Computed values

Compound & Method & Energy relative to the starting structure [eV] \\
\hline
Si: the Si(001) surface with 1 B, 1 P and 1 H added, and 1 Si removed, structure c95707 & r²SCAN & -0.25 \\